Computed values

La3RhZn3Sn2 (#189) by PET-MAD-S 1.6 (machine-learned potential) => lowest Γ-point phonon frequency excluding acoustic modes (imaginary reported as negative) 63.33 cm-1
Hf2V2C3 (#12) by MACE-MPA-0 (machine-learned potential) => lowest Γ-point phonon frequency excluding acoustic modes (imaginary reported as negative) 128.3 cm-1
InGa3SbAs3 (P1) by PET-OMat-S (machine-learned potential) => lowest Γ-point phonon frequency excluding acoustic modes (imaginary reported as negative) 42.98 cm-1
Co2In3MnS8 (#166) by SevenNet-l3i5 (machine-learned potential) => lowest Γ-point phonon frequency excluding acoustic modes (imaginary reported as negative) 44.15 cm-1
Mg4CdBeS6 (#10) by MACE-MPA-0 (machine-learned potential) => lowest Γ-point phonon frequency excluding acoustic modes (imaginary reported as negative) -301.5 cm-1
Ta4SnC2As (#187) by hybrid DFT (HSE06) => lowest Γ-point phonon frequency excluding acoustic modes (imaginary reported as negative) 74.12 cm-1
FrAg2CuSe2 (#12) by GAM => lowest Γ-point phonon frequency excluding acoustic modes (imaginary reported as negative) 35.14 cm-1
NaMgBiI6 (#149) by DFT (PBEsol) => lowest Γ-point phonon frequency excluding acoustic modes (imaginary reported as negative) 23.21 cm-1, one-third of the trace of the high-frequency dielectric tensor 5.170, n∞ (orientational average) 2.274, birefringence Δn (ne − no) -0.178
elemental silicon (Si) (#12) by DFT (r2SCAN) => lowest Γ-point phonon frequency excluding acoustic modes (imaginary reported as negative) 99.46 cm-1
Ta4InSnC2 (#187) by hybrid DFT (HSE06) => lowest Γ-point phonon frequency excluding acoustic modes (imaginary reported as negative) 54.60 cm-1
C5H5NSe3 (#2) by r2SCAN+D3(BJ) => lowest Γ-point phonon frequency excluding acoustic modes (imaginary reported as negative) 24.56 cm-1
Ag4CuAl3 (#10) by EAM (force field) => lowest Γ-point phonon frequency excluding acoustic modes (imaginary reported as negative) 50.19 cm-1
Sc3HfCd4 (#123) by hybrid DFT (HSE06) => lowest Γ-point phonon frequency excluding acoustic modes (imaginary reported as negative) 64.86 cm-1
C4H8N10O8 (#2), at a pressure of 3 GPa by r2SCAN+D3(BJ) => lowest Γ-point phonon frequency excluding acoustic modes (imaginary reported as negative) 70.17 cm-1
ScPt5P (P4/mmm) by DFT (PBEsol) => lowest Γ-point phonon frequency excluding acoustic modes (imaginary reported as negative) 78.50 cm-1
Al2Ga2SnO8 (#12) by MACE-MPA-0 (machine-learned potential) => lowest Γ-point phonon frequency excluding acoustic modes (imaginary reported as negative) 122.1 cm-1